LuNiP (P63/mmc), (10-14) surface, no spin by r2SCAN → work function Φ 3.78 eV